Computed values

Formula & Symmetry & Case & Functional & Work function φ [eV] \\
\hline
K2NiF4-type K2CoF4 & I4/mmm & (001) surface, 13.0 Å film & LDA & 2.80 \\